DFT results

formula; case; method; remark; energy relative to the antipolar Pbca phase [meV per formula unit]
non-polar orthorhombic (Pbcn) Hf0.5Zr0.5O2 with Si on 12.5% of the cation sites; stress-free, one quasi-random Hf14Zr14Si4O64 cell; r2SCAN; not checked against measurements; -73.9